Crystal, Space group, Case, experimental value, Method, Remark, Result
Na2LiPSe4, I-4, "(100) surface, 7.1 Å film", -, HISS, -, IP 6.73 eV
MgHOF, Pnma, "phosphorus incorporated on the oxygen sublattice, substituted fraction x = 1/8", -, LDA, "doubtful: the moment doesn't fit the electron count, so bands are partly filled on this k-mesh", net magnetic moment of the simulation cell (spin only) 0.878 μ_B; maximum atom-resolved spin moment 0.565 μ_B
Zn₂RhBa, R3m, -, -, PBEsol, -, B0 57 GPa
Rh₅RuMoTa, Amm2, -, -, r2SCAN, -, enthalpy of formation -0.41 eV per atom
GaInYLa, P4mm, "neutral yttrium monovacancy, supercell size: 32 atoms", -, r2SCAN, -, mean radial displacement of the defect's first coordination shell (positive outward) -0.146 Å; maximum atomic displacement in the host lattice 0.797 Å
In₃Zn₄La₂Mg, C222, "silver incorporated on the indium sublattice (4-fold site), substituted fraction x = 1/9", -, HSE06, doubtful: it includes the strain energy of another functional's geometry, substitution energy E_sub 0.86 eV
BiCoZr₃(0 1 0), P2₁/m, 7.9 Å slab, -, MACE-MPA-0 (machine-learned potential), -, surface formation energy 1.35 J m⁻²
stannite CdCu₂GeSe₄, I4̄2m, -, -, HSE06, -, median energy of optical transitions 4.523 eV
Cu₂Au₅(0 0 1), C2/c, 10.9 Å slab, -, TM, "doubtful: the cells may differ in a second way, such as a distortion that only some of them made, so their differences needn't come from the stated change", electronic density of states near the Fermi level (within about 0.2 eV) 0.285 states/eV per atom
Y3Zn9Al2, C2/m, "neutral Y-on-Al antisite, 28-atom cell", -, HSE06, -, electronic density of states near the Fermi level (within about 0.4 eV) 0.368 states/eV per atom
BeAl2SiN4, I-42m, "Zn substituting for Al, 1 in 16", -, HSE06, -, theoretical maximum gap around the Fermi energy 3.963 eV; theoretical energy gap between occupied and unoccupied states 0.000 eV; net magnetic moment of the simulation cell (spin only) 1 μ_B; maximum atom-resolved spin moment 0.137 μ_B
Cu₂Ta₃, I4/mmm, "neutral tantalum monovacancy (9-fold site), supercell size: 25 atoms", -, r2SCAN, doubtful: the result may have an error that comes from the set-up or the analysis, mean radial displacement of the defect's first coordination shell (positive outward) -0.112 Å
Ga₃InBP₅, R3m, -, -, PBEsol, -, B0 87 GPa
NiBiTe, Pmn21, "(100) surface, 11.9 Å film", -, rVV10, -, electronic density of states near the Fermi level (within about 0.2 eV) 0.634 states/eV per atom
CuLaO₃, R3̄c, "arsenic incorporated on the copper sublattice, substituted fraction x = 1/8", -, r2SCAN, -, electronic density of states near the Fermi level (within about 0.4 eV) 0.260 states/eV per atom
SnAt₂, P6₃mc, -, -, rVV10, without LO-TO splitting, highest Γ-point phonon frequency 129 cm⁻¹
Ga2S2Te, I41md, -, -, LDA, -, theoretical maximum gap around the Fermi energy 1.932 eV; theoretical energy gap between occupied and unoccupied states 1.932 eV
Zn₂Cu₄Y(1 0 0), I4/mmm, 15.9 Å slab, -, r2SCAN, -, electronic density of states near the Fermi level (within about 0.2 eV) 0.391 states/eV per atom
Zr₂Hf₄CN₅(0 1 0), C2/m, 4.8 Å slab, -, PBEsol, -, E_vac − EF 3.42 eV
CoNb₄As(1 0 1), P4/mcc, 7.8 Å slab, -, r2SCAN+rVV10, -, surface formation energy 2.48 J m⁻²
Cu₂GeS₂Se, Imm2, "zinc incorporated on the copper sublattice, substituted fraction x = 1/10", -, vdW-DF2, -, electronic density of states near the Fermi level (within about 0.4 eV) 0.126 states/eV per atom
Pb8Sn2SeS5Te4, Amm2, -, -, PBEsol, -, enthalpy of formation -0.40 eV per atom
chalcopyrite GaAgS₂, I4̄2d, -, band gap = 2.62 eV (298 K), HSE06, -, theoretical VBM–CBM gap 2.27 eV
Bi2Sb2S3Te3, P2/m, -, -, rVV10, -, cell volume per atom 30.9 Å³ per atom